Calculated properties

1. a free-standing (100) film of 4 cation layers cut from polar orthorhombic (Pca21) HfO2, polar axis c, in-plane lattice relaxed, with areas as cut, bare: PBEsol on r2SCAN+rVV10 geometries (remark: not checked against measurements) energy of the parent bulk crystal relative to the bulk monoclinic (P21/c) phase 60.0 meV per cation